Computed values

ZrSiO₄ (amorphous), reaction Si-O + H2O → Si-OH + H-O of one molecule with one Si-O bond, at a representative 1.58 Å Si–O bond, attacked Si coordinated by 4 O, leaving O by 1 Si and 1 Zr, Si–O–Zr angle 140° by r²SCAN+rVV10 (remark: a learned potential made the glass; other bonds change too) → zero-point shift in the energy of the molecular precursor state at the bond (free gas and empty glass as reference) 0.13 eV
N-vacancy defect near the interface between Si₃N₄ and Si(001), 3-coordinated site (all Si) in amorphous Si₃N₄, 2.1 Å away from interface 1 by HSE (remark: one site in one model; one charge is only metastable; this method missed its lab check) → (0/-1) charge transition level above the Si VBM 1.36 eV, E_CBM(Si) − ε(0/-1) -0.23 eV, ε(0/-1) − E_VBM, a-Si₃N₄ 2.82 eV, energy from the 0/-1 transition level up to the amorphous Si₃N₄ CBM 1.63 eV
HF adsorbed on Ru(0001) precovered with 9.8 O per nm², 1.02 nm² cell by RPBE//rev-vdW-DF2 (remark: the same calculation in rev-vdW-DF2 missed its lab check on clean surfaces; it binds differently on the clean surface) → change in E_ads with respect to the pristine surface (positive = less strongly bound) -0.04 eV
a-InGaZnO₄, In atom (bonded to 5 O and 1 H; to 6 O without the defect; 2.37 Å from the defect) at an O vacancy holding one H (charge +1; as H on metal; the missing O was bonded to 3 In and 1 Ga; nearest metals Ga at 1.9 Å, In at 2.2 Å, In at 2.4 Å, In at 2.6 Å and Ga at 3.6 Å) by r²SCAN (remark: such values missed their lab check, which had only other elements; a learned potential made the glass) → ¹¹⁵In C_Q 289 MHz, quadrupolar asymmetry 0.35
amorphous SiO2 with 1.4 free OH per nm², reaction Si* + 2 BCl3(g) → [2 B in Si's place, with 2 Cl adsorbed]* + SiCl4(g) at a top Si atom (originally bonded to 4 O), 1.45 nm² cell by RPBE//r²SCAN+rVV10 (remark: not checked against measurements; a state may be metastable; one patch of a glass that a learned potential made; the site is in a strained three-membered ring; the surface is metastable, as it has a lower form) → reaction energy of the conversion -2.04 eV
cyclo[CCCHCHCHCH]* + O* → cyclo[CCCCHCHCH]* + OH* on Ir(211) by rev-vdW-DF2 (remark: the barrier may be too low, as DFT didn't follow the whole path) → transition-state C–H bond length for the bond being broken 1.61 Å, r(H···O) of the newly forming bond in the transition structure 1.08 Å, magnitude of the imaginary frequency at the transition state in the rigid-slab approximation 344 cm^-1, net Bader charge on the adsorbate in the activated complex -0.92 e, ZPE correction to the forward barrier -0.13 eV
monoclinic hafnium oxide, F–vacancy defect pair (FO–VO), at O sites with 4 Hf neighbors (average 2.20 Å) and 3 Hf neighbors (average 2.08 Å), spin moment 1 μB in the 0 charge state and 0 μB in the -1 charge state by r²SCAN (remark: the host also self-traps holes; such values missed their lab check) → PL band width W(0 K) for hole capture by the -1 state 0.44 eV
zinc blende AlN with B on 12.5% of the cation sites, stress-free, one quasi-random Al42B6N48 cell by LDA (remark: not checked against measurements) → lattice parameter a 4.252 Å
a-In–Ga–Zn–O with cation ratio In:Ga:Zn = 2:1:2, O atom (bonded to 4 In at 2.15 to 2.24 Å), defect-free, melt-quenched sample 3 by r²SCAN with semicore states (remark: such values missed their lab check; a learned potential made the glass) → nuclear quadrupole coupling constant C_Q of ¹⁷O 2.40 MHz
isolated neutral V–Tl diatomic system, lowest state found, referenced to the free atoms by scalar-relativistic MP2 (remark: not checked against measurements; lacks spin-orbit coupling, which matters here) → pair potential V(r) at r = 1 Å 180.6 eV, pair potential V(r) at r = 1.1 Å 118.9 eV, pair potential V(r) at r = 1.2 Å 79.65 eV, pair potential V(r) at r = 1.3 Å 53.67 eV, pair potential V(r) at r = 1.4 Å 36.13 eV, pair potential V(r) at r = 1.5 Å 24.35 eV
bare (111) face of copper, reaction RuO4 → RuO3* + O*, 0.88 nm² surface unit cell, gas-phase pressure of 10 Pa by transition-state theory on rev-vdW-DF2//r²SCAN+rVV10 (remark: this method missed its lab check on sticking probabilities; a higher saddle may lie on the way) → kB T² d ln k/dT for the reaction from the adsorbed state at 250 °C 0.78 eV, log10 k_fwd (k_fwd in s⁻¹, adsorbed reactant) at 250 °C 5.6, log10(k_rev/s⁻¹) at 250 °C 8.6, log₁₀ of the forward reaction rate per surface site (s⁻¹) at 250 °C, back reaction ignored 4.2
BPSG (Si₂₈B₆P₄O₇₅ model, Si:B:P = 14:3:2), one N2 molecule, migration bottleneck in a single cell, within a ring of 4 Si, 1 B, 2 P and 7 O, nearest atom of the unperturbed glass 1.9 Å from the center, N–O the shortest contact at 2.45 Å by r²SCAN+rVV10 (remark: not checked against measurements; the glass is a bond-switching model) → permeation energy barrier ΔE_perm (top of the easiest pathway through the glass, with the free gas as zero) 1.41 eV, activation energy for diffusion, from the most stable site to the top of the easiest path through the glass 1.69 eV, ZPE correction to the permeation barrier 0.06 eV
amorphous InZnO_x (In/Zn = 2/1), O atom (neighbours Zn at 1.96 Å (which has 4 O), In at 2.08 Å (5 O), In at 2.11 Å (5 O); 2.92 Å from the defect) at an O vacancy (charge +1; the missing O was bonded to 3 In; nearest metals In at 1.5 Å, In at 1.9 Å, In at 3.4 Å, Zn at 3.5 Å and In at 3.5 Å) by r²SCAN (remark: a learned potential made the glass; it may ionize in a larger cell; this form is never the stable one in HSE06) → site-projected s spin magnetisation (PAW sphere) 0.002 electrons, on-site p spin magnetisation within the PAW radius 0.033 electrons
the gas-phase dissociative ionization e⁻ + YMe2 → YMe⁺ + CH3 + 2 e⁻ by ωB97M-V//ωB97X-D3(BJ) (remark: not checked against measurements) → thermodynamic threshold (T = 0 K) 8.50 eV
CHC(O)CHC(C)O* + O* → CC(O)CHC(C)O* + OH* on Mo(111) by RPBE//rev-vdW-DF2 (remark: not checked against measurements) → ΔrE for separately adsorbed species 0.68 eV
Co(0001) with its terrace covered by 1.2 Cl per nm², etch step *CoCl2 + *Cl → CoCl3(g) (the Co is an adatom, and takes Cl from the terrace), simulation cell with a 0.84 nm² cross-section parallel to the surface by RPBE//r²SCAN+rVV10 (remark: not checked against measurements; a higher saddle may lie on the way; the open-shell product is less sure; the saddle may be that of another motion) → overall barrier including desorption (largest rise from any state to a later one) 2.71 eV